First-principles data

PBEsol on rescaled r²SCAN geometries predicts that a free-standing 0.72 nm thick (0001) film of TaN in P-6m2 (5 atomic layers, both faces Ta-terminated, with 6.7 F atoms/nm² adsorbed in an ordered layer on the top face) (remark: not checked against measurements) has a fluorine adsorption energy ΔE_ads per adatom (referenced to ½ F₂, negative if favorable, without zero-point correction) of -4.91 eV.